QSGW run on HfRuIrAl in F-43m finished: theoretical band gap = 0.36 eV
HSE12s run on MoRu in Pmma finished: theoretical band gap = 0.00 eV [expt.: Mo0.5Ru0.5 (alloy): band gap = 0 eV (a metal, no gap)]